* (0001)-oriented In₃Sr surface (P6₃/mmc), slab thickness = 7.5 Å: PBEsol (remark: doubtful) density of states within about 0.2 eV of the Fermi energy 0.527 states/eV per atom